At the r2SCAN+U level, monoclinic TiLuO3 (Cc) shows a density ρ of 7.50 g/cm³ and a decomposition energy (negative if stable) of 34 meV atom⁻¹.